DFT results

ScHf3Zr2N6 [C2/m]; DFT-r2SCAN; energy of formation -1.99 eV/atom
Ho2RhIn8 [P4/mmm]; DFT-r2SCAN; energy of formation -0.53 eV/atom
C2H8AsNO3 [P21]; r²SCAN+rVV10; energy of formation -0.61 eV/atom
RuIrGaAl [F-43m]; DFT-r2SCAN; energy of formation -0.71 eV/atom